First-principles data

Compound, Case, Theory, Remark, Reaction threshold energy from thermochemistry at 0 K [eV]
gas-phase ion-pair formation e⁻ + Cu(nacnac)(CNMe) → Cu(nacnac)⁺ + CNMe⁻ (as loosely held pieces) + e⁻, "CNMe: methyl isocyanide, nacnac: N,N'-dimethyl-2,4-pentanediiminato", r2SCAN-D4//ωB97X-D3(BJ), not checked against measurements, 8.60
the gas-phase dissociative ionization e⁻ + BMe2Ph → BMePh⁺ + CH3 + 2 e⁻, -, CCSD(T)//ωB97X-D3(BJ), not checked against measurements, 10.20
gas-phase dissociative electron attachment e⁻ + LaEt2(OH) → LaEt2 + OH⁻, -, B2GP-PLYP-D3(BJ)//ωB97X-D3(BJ), not checked against measurements, 3.62
gas-phase dissociative ionization e⁻ + TeH(NHtBu) → TeH⁺ + NHtBu + 2 e⁻, -, CCSD(T)//ωB97X-D3(BJ), not checked against measurements, 10.97
gas-phase ion-pair formation e⁻ + Co(CO)2(NO)(SMe2) → Co(CO)2(NO)⁻ + Me2S⁺ + e⁻, -, B2GP-PLYP-D3(BJ)//ωB97X-D3(BJ), not checked against measurements, 8.17
gas-phase dissociative ionization e⁻ + Mg(SiMe3)Cl → Mg(SiMe3)⁺ + Cl + 2 e⁻, -, B2GP-PLYP-D3(BJ)//ωB97X-D3(BJ), not checked against measurements, 10.54
gas-phase dissociative attachment (e + Fe(CO)4(N2) → N2 + Fe(CO)4⁻), -, B2GP-PLYP-D3(BJ)//ωB97X-D3(BJ), not checked against measurements; the double hybrid and the other functionals disagree; spin-contaminated, -0.13
the gas-phase ion-pair formation e⁻ + V(OH)(OEt)3 → V(OEt)3⁺ + OH⁻ + e⁻, -, B2GP-PLYP-D3(BJ)//ωB97X-D3(BJ), not checked against measurements, 8.44
the gas-phase dissociative electron attachment e⁻ + S(OtBu)2 → S(OtBu)⁻ + OtBu, -, B2GP-PLYP-D3(BJ)//ωB97X-D3(BJ), not checked against measurements, 1.21
gas-phase ion-pair formation e⁻ + Sc(OH)(OiPr)2 → Sc(OH)(OiPr)⁺ + OiPr⁻ + e⁻, -, r2SCAN-D4//ωB97X-D3(BJ), not checked against measurements, 8.75
gas-phase dissociative ionization e⁻ + SbCl3(PMe3) → SbCl2(PMe3)⁺ + Cl + 2 e⁻, -, ωB97M-V//ωB97X-D3(BJ), not checked against measurements, 9.13
gas-phase dissociative electron attachment e⁻ + CrO2(OiPr)2 → CrO2(OiPr) + OiPr⁻, -, r2SCAN-D4//ωB97X-D3(BJ), not checked against measurements; the double hybrid and the other functionals disagree, 1.80
gas-phase electron-impact dissociative ionization e + TiCl3(NSi2H6) → TiCl3⁺ + NSi2H6 + 2e, -, CCSD(T)//ωB97X-D3(BJ), not checked against measurements; some of this molecule's thresholds have a large triples correction, 12.92
the gas-phase dissociative electron attachment e⁻ + MgCp(SiMe3) → MgCp⁻ + SiMe3, -, PBE0-D3(BJ)//ωB97X-D3(BJ), not checked against measurements, 1.45
gas-phase ion-pair formation e⁻ + Ru(vtms)(CO)3 → Ru(vtms)(CO)2⁻ + CO⁺ + e⁻, vtms: vinyltrimethylsilane, B2GP-PLYP-D3(BJ)//ωB97X-D3(BJ), not checked against measurements, 13.98
gas-phase dissociative ionization e⁻ + PhNMe2 → C8H10N (SMILES [CH2]N(C)c1ccccc1) + H⁺ + 2 e⁻, "parent molecule: N,N-dimethylaniline", CCSD(T)//ωB97X-D3(BJ), -, 17.43
gas-phase dissociative electron attachment e⁻ + Ti(SiH3)(NMe2)3 → Ti(SiH3)(NMe2)2 + NMe2⁻, -, B2GP-PLYP-D3(BJ)//ωB97X-D3(BJ), not checked against measurements, 3.42
gas-phase ion-pair formation e⁻ + SbCl2(OtBu) → SbCl2⁻ + OtBu⁺ (rearranged) + e⁻, -, r2SCAN-D4//ωB97X-D3(BJ), not checked against measurements; a ground state's spin is unsure, 7.14
gas-phase CO⁺ formation via e⁻ + Fe(CO)4(N2) → Fe(CO)3(N2) + CO⁺ + 2e⁻, -, PBE0-D3(BJ)//ωB97X-D3(BJ), the double hybrid and the other functionals disagree, 15.22
gas-phase dissociative ionization e⁻ + Ti(vinyl)(NMe2)3 → Ti(vinyl)(NMe2)2 + NMe2⁺ (rearranged) + 2 e⁻, -, ωB97M-V//ωB97X-D3(BJ), not checked against measurements, 9.05
the gas-phase dissociative ionization e⁻ + SiF(NMe2)3 → SiF(NMe2)2 + NMe2⁺ (rearranged) + 2 e⁻, -, r2SCAN-D4//ωB97X-D3(BJ), not checked against measurements, 9.95
gas-phase dissociative electron attachment e⁻ + Si(OMe)3(dmp) → Si(OMe)2(dmp)⁻ (rearranged) + OCH3, dmp: 3-dimethylaminopropyl, r2SCAN-D4//ωB97X-D3(BJ), not checked against measurements, 3.84
gas-phase dissociative ionization e⁻ + ScCp2Br → ScCpBr + Cp⁺ + 2 e⁻, -, r2SCAN-D4//ωB97X-D3(BJ), not checked against measurements, 12.29
gas-phase ion-pair formation e⁻ + WCl5(NMe3) → WCl4(NMe3)⁺ + Cl⁻ + e⁻, -, B2GP-PLYP-D3(BJ)//ωB97X-D3(BJ), not checked against measurements, 6.38
the gas-phase dissociative ionization e⁻ + YPhCl2 → YPhCl⁺ + Cl + 2 e⁻, -, r2SCAN-D4//ωB97X-D3(BJ), not checked against measurements, 11.09
gas-phase electron-impact dissociative ionization e + Cr(CO)4(OH2) → Cr(CO)4⁺ + H2O + 2e, -, PBE0-D3(BJ)//ωB97X-D3(BJ), not checked against measurements; a ground state's spin is unsure, 7.91
"CF3⁻ formation from gaseous Nb(CF3)Cl4 by electron-induced ion-pair dissociation, leaving NbCl4⁺", -, B2GP-PLYP-D3(BJ)//ωB97X-D3(BJ), not checked against measurements, 7.51
gas-phase dissociative electron attachment e⁻ + VH(OEt)3 → V(OEt)3 + H⁻, -, PBE0-D3(BJ)//ωB97X-D3(BJ), not checked against measurements, 1.49
gas-phase dissociative electron attachment e⁻ + NbF4(NHtBu) → NbF3(NHtBu) + F⁻, -, r2SCAN-D4//ωB97X-D3(BJ), not checked against measurements, 2.15
gas-phase ion-pair formation e⁻ + CoH(iPr-amd) → CoH⁻ + iPr-amd⁺ (rearranged) + e⁻, "iPr-amd: N,N'-diisopropylacetamidinato", r2SCAN-D4//ωB97X-D3(BJ), not checked against measurements; a ground state's spin is unsure, 8.39
gas-phase dissociative electron attachment e⁻ + WO2(NEt2)2 → WO(NEt2)2⁻ + O, -, r2SCAN-D4//ωB97X-D3(BJ), not checked against measurements, 7.20
gas-phase reaction e⁻ + Sc(t-C4H9)Cl2 → ScCl2⁻ + t-C4H9⁺ + e⁻, -, r2SCAN-D4//ωB97X-D3(BJ), not checked against measurements, 7.87